{"formula": "SrNa4P2", "sg": "No. 166", "xc": "GGA-PBEsol", "CBM effective mass [m0]": 0.11}
{"formula": "Sn4Re", "sg": "No. 69", "case": "on the lattice of MnSn4", "xc": "r2SCAN meta-GGA", "mean density of states in a window of roughly ±0.4 eV centred on E_F [states/eV per atom]": 0.425, "highest phonon frequency at q = 0 for the cell used in the calculation [cm-1]": 188.2}
{"formula": "HfZr3CN3", "sg": "No. 99", "xc": "AM05", "calculated band gap [eV]": 0.0}
{"formula": "SnSi3O8", "sg": "Cmmm", "case": "on the lattice of GeSi3O8", "xc": "r²SCAN-L", "calculated band gap [eV]": 4.9}
{"formula": "BaCs2Cl4", "sg": "No. 139", "xc": "r2SCAN meta-GGA", "mean atomic volume [Å³/atom]": 44}
{"formula": "Be4Si3CN8", "sg": "C2", "case": "-1.2% uniaxial strain along [001]", "xc": "EV93", "mean clamped-ion dielectric constant": 4.433, "n_∞ (orientational average)": 2.106}
{"formula": "Al3MgBa", "sg": "No. 22", "xc": "r2SCAN meta-GGA", "mean density of states in a window of roughly ±0.4 eV centred on E_F [states/eV per atom]": 0.347, "highest phonon frequency at q = 0 for the cell used in the calculation [cm-1]": 318.1}
{"formula": "InVZr2", "sg": "No. 123", "xc": "GGA-PBEsol", "calculated band gap [eV]": 0.0}